Calculated properties

- InGa₃As₄ [Amm2, orthorhombic]: DFT-PBE wavenumber of the lowest-lying optical phonon at the Brillouin zone centre (negative if imaginary) 46.12 cm⁻¹
- tetragonal zirconium(IV) oxide: DFT (LDA) wavenumber of the lowest-lying optical phonon at the Brillouin zone centre (negative if imaginary) 143.8 cm⁻¹
- ilmenite-type magnesium metagermanate [R3̄, rhombohedral]: DFT (LDA) wavenumber of the lowest-lying optical phonon at the Brillouin zone centre (negative if imaginary) 205.7 cm⁻¹, one-third of the trace of the high-frequency dielectric tensor 3.556, long-wavelength refractive index n_∞ averaged over polarisation directions 1.886, optical birefringence (extraordinary minus ordinary) -0.088; vs measured: MgGeO3 (phase not stated): refractive index = 1.759 (at 589 nm, greatest principal value)
- WSO₆ [P6/mmm, hexagonal]: PET-OMat-S (machine-learned potential) wavenumber of the lowest-lying optical phonon at the Brillouin zone centre (negative if imaginary) -556.1 cm⁻¹
- LiMgPdAu [F4̄3m, cubic]: DFT-PBEsol (remark: doubtful) wavenumber of the lowest-lying optical phonon at the Brillouin zone centre (negative if imaginary) 138.0 cm⁻¹
- CuAu-I ordered InGaAs₂ [P4̄m2, tetragonal], +0.75% (001) biaxial strain: revPBE wavenumber of the lowest-lying optical phonon at the Brillouin zone centre (negative if imaginary) 61.36 cm⁻¹
- GeSi3C3Sn [Pm]: PET-MAD-S 1.6 (machine-learned potential) wavenumber of the lowest-lying optical phonon at the Brillouin zone centre (negative if imaginary) 107.2 cm⁻¹
- SrPbTi2O6 [Fm-3m]: SevenNet-l3i5 (machine-learned potential) wavenumber of the lowest-lying optical phonon at the Brillouin zone centre (negative if imaginary) -158.4 cm⁻¹
- Li₆PBi [P6̄m2, hexagonal]: PBE+D3(BJ) wavenumber of the lowest-lying optical phonon at the Brillouin zone centre (negative if imaginary) 78.35 cm⁻¹
- Pd2Au [Immm], +6.75% shear strain between [100] and [010]: PET-MAD-S 1.6 (machine-learned potential) wavenumber of the lowest-lying optical phonon at the Brillouin zone centre (negative if imaginary) 95.07 cm⁻¹
- InGaSe₂ [P3̄m1, trigonal]: r2SCAN+rVV10 wavenumber of the lowest-lying optical phonon at the Brillouin zone centre (negative if imaginary) 14.79 cm⁻¹
- Hg₂SSe [P4̄m2, tetragonal]: DFT (LDA) wavenumber of the lowest-lying optical phonon at the Brillouin zone centre (negative if imaginary) 19.81 cm⁻¹
- Ge₃Sn [P6₃mc, hexagonal]: DFT-PBE wavenumber of the lowest-lying optical phonon at the Brillouin zone centre (negative if imaginary) 38.15 cm⁻¹
- A15 V3Si [Pm-3n], at 4 GPa: DFT-PBEsol wavenumber of the lowest-lying optical phonon at the Brillouin zone centre (negative if imaginary) 101.3 cm⁻¹
- PbCdSSe [Pmm2]: PET-OMat-S (machine-learned potential) wavenumber of the lowest-lying optical phonon at the Brillouin zone centre (negative if imaginary) 39.28 cm⁻¹
- HfTaN₂ [P3̄m1, trigonal]: PET-OMat-S (machine-learned potential) wavenumber of the lowest-lying optical phonon at the Brillouin zone centre (negative if imaginary) 105.1 cm⁻¹